Calculated properties

1. InGaZnO<sub>4</sub> in a low-density amorphous state at 5.53 g/cm³, O atom (bonded to 3 In and 1 Ga at 1.90 to 2.32 Å), defect-free quenched configuration #1: HSE06 on r2SCAN geometries (remark: such values missed their lab check; a learned potential made the glass) C_Q (e²qQ/h) of ¹⁷O -2.97 MHz